DFT results

crystal  case  method  remark  result
gaseous Ge(OAc)2  name: bis(acetato)germanium  ωB97M-V//ωB97X-D3(BJ)  not checked against measurements  vertical ionization energy 9.43 eV; adiabatic ionization energy (AIE) 8.69 eV; adiabatic electron affinity (anion optimises to a rearranged structure) 0.62 eV; E(neutral) − E(anion) at the rearranged anion geometry 1.84 eV
gaseous AsH2  name: arsenic dihydride  CCSD(T)//ωB97X-D3(BJ)  not checked against measurements  vertical ionization energy 9.34 eV; vertical electron affinity EA_v 1.20 eV; electron affinity (adiabatic) 1.22 eV; anion vertical detachment energy 1.20 eV
gaseous SiF(NCO)  name: fluoro(isocyanato)silicon  B2GP-PLYP-D3(BJ)//ωB97X-D3(BJ)  not checked against measurements  vertical ionization energy 10.18 eV; adiabatic ionization energy (AIE) 9.70 eV; vertical electron affinity EA_v 0.54 eV; electron affinity (adiabatic) 0.78 eV; anion vertical detachment energy 1.00 eV
gaseous CH2C≡CH  name: propargyl radical  CCSD(T)//ωB97X-D3(BJ)  not checked against measurements  vertical ionization energy 8.64 eV; vertical electron affinity EA_v 0.63 eV; anion vertical detachment energy 1.42 eV
gaseous OF  name: oxygen monofluoride  PBE0-D3(BJ)//ωB97X-D3(BJ)  not checked against measurements  vertical ionization energy 12.98 eV; vertical electron affinity EA_v 1.61 eV; anion vertical detachment energy 2.38 eV
gaseous Ta(OEt)2  name: diethoxotantalum  B2GP-PLYP-D3(BJ)//ωB97X-D3(BJ)  not checked against measurements; a ground state's spin is unsure  vertical ionization energy 6.62 eV; adiabatic ionization energy (AIE) 6.45 eV
gaseous SiH(NHtBu)2  name: bis(tert-butylamido)hydridosilicon  PBE0-D3(BJ)//ωB97X-D3(BJ)  not checked against measurements  vertical ionization energy 6.62 eV; adiabatic ionization energy (AIE) 5.25 eV; vertical electron affinity EA_v 0.12 eV; electron affinity (adiabatic) 0.89 eV; anion vertical detachment energy 1.52 eV
gaseous GeMe3(NMe2)  name: (dimethylamino)trimethylgermane  ωB97M-V//ωB97X-D3(BJ)  not checked against measurements  vertical ionization energy 7.85 eV; adiabatic ionization energy (AIE) 7.22 eV
gaseous FeI3  name: iron triiodide  B2GP-PLYP-D3(BJ)//ωB97X-D3(BJ)  not checked against measurements  vertical ionization energy 8.95 eV; AIE (cation rearranges) 8.95 eV; electron affinity (adiabatic) 4.20 eV
gaseous GeH2(NMe2)  name: (dimethylamido)dihydridogermanium  ωB97M-V//ωB97X-D3(BJ)  not checked against measurements  vertical ionization energy 7.28 eV; adiabatic ionization energy (AIE) 6.45 eV; vertical electron affinity EA_v 0.76 eV; electron affinity (adiabatic) 1.55 eV; anion vertical detachment energy 2.38 eV
gaseous SnH(CF3)  name: hydrido(trifluoromethyl)tin  CCSD(T)//ωB97X-D3(BJ)  not checked against measurements  vertical ionization energy 9.60 eV; adiabatic ionization energy (AIE) 9.11 eV; vertical electron affinity EA_v 1.65 eV; electron affinity (adiabatic) 1.75 eV; anion vertical detachment energy 1.81 eV
gaseous SeS2  name: selenium disulfide  CCSD(T)//ωB97X-D3(BJ)  -  vertical ionization energy 9.53 eV; electron affinity (adiabatic) 2.60 eV
gaseous TiF2(OH)  name: difluoro(hydroxo)titanium  PBE0-D3(BJ)//ωB97X-D3(BJ)  not checked against measurements  vertical ionization energy 9.01 eV; adiabatic ionization energy (AIE) 8.61 eV; vertical electron affinity EA_v 0.38 eV; electron affinity (adiabatic) 0.56 eV; anion vertical detachment energy 0.96 eV
gaseous Hf(NMe2)2(OEt)  name: bis(dimethylamido)(ethoxo)hafnium  ωB97M-V//ωB97X-D3(BJ)  not checked against measurements  vertical ionization energy 5.66 eV; adiabatic ionization energy (AIE) 5.40 eV; vertical electron affinity EA_v 0.09 eV; electron affinity (adiabatic) 0.20 eV; anion vertical detachment energy 0.35 eV
gaseous WMe  name: methyltungsten  CCSD(T)//ωB97X-D3(BJ)  not checked against measurements  vertical ionization energy 7.45 eV; adiabatic ionization energy (AIE) 7.34 eV; vertical electron affinity EA_v 0.92 eV; electron affinity (adiabatic) 0.95 eV; anion vertical detachment energy 0.93 eV
gaseous Ga(OH)3  name: trihydroxogallium  ωB97M-V//ωB97X-D3(BJ)  not checked against measurements  vertical ionization energy 11.75 eV; adiabatic ionization energy (AIE) 10.90 eV; electron affinity (adiabatic) 0.56 eV; anion vertical detachment energy 1.97 eV
gaseous AlMe2(OMe)  name: methoxodimethylaluminium  B2GP-PLYP-D3(BJ)//ωB97X-D3(BJ)  not checked against measurements  vertical ionization energy 9.80 eV; adiabatic ionization energy (AIE) 8.97 eV
gaseous CCl  name: chloromethylidyne radical  PBE0-D3(BJ)//ωB97X-D3(BJ)  not checked against measurements  vertical ionization energy 9.29 eV; vertical electron affinity EA_v 0.99 eV; anion vertical detachment energy 1.67 eV
gaseous Ir(acac)  name: (acetylacetonato)iridium  B2GP-PLYP-D3(BJ)//ωB97X-D3(BJ)  not checked against measurements  vertical ionization energy 6.97 eV; adiabatic ionization energy (AIE) 6.94 eV
gaseous ZrCl3  name: zirconium trichloride  ωB97M-V//ωB97X-D3(BJ)  -  vertical ionization energy 8.09 eV
gaseous WO2(OMe)  name: methoxodioxotungsten  PBE0-D3(BJ)//ωB97X-D3(BJ)  not checked against measurements  vertical ionization energy 9.37 eV; adiabatic ionization energy (AIE) 8.72 eV; vertical electron affinity EA_v 1.75 eV; electron affinity (adiabatic) 1.92 eV; anion vertical detachment energy 2.10 eV
gaseous RuBr(CO)3  name: bromotricarbonylruthenium  r2SCAN-D4//ωB97X-D3(BJ)  not checked against measurements  vertical ionization energy 8.92 eV; adiabatic ionization energy (AIE) 7.88 eV; vertical electron affinity EA_v 2.58 eV; electron affinity (adiabatic) 3.00 eV; anion vertical detachment energy 3.65 eV
gaseous GeCl(OMe)  name: chloro(methoxo)germanium  ωB97M-V//ωB97X-D3(BJ)  not checked against measurements  vertical ionization energy 10.34 eV; adiabatic ionization energy (AIE) 9.69 eV; vertical electron affinity EA_v 0.39 eV; electron affinity (adiabatic) 0.77 eV; anion vertical detachment energy 1.17 eV
gaseous BH(NMe3)  name: hydrido(trimethylamine)boron  PBE0-D3(BJ)//ωB97X-D3(BJ)  not checked against measurements; a ground state's spin is unsure  vertical ionization energy 5.91 eV; adiabatic ionization energy (AIE) 5.46 eV